{"formula": "a single Ti adatom on Cu(111)", "xc": "r²SCAN+rVV10", "remark": "this method missed its lab check on metal adatoms", "atomic adsorption energy with respect to the isolated atom (negative means binding) [eV]": -3.407}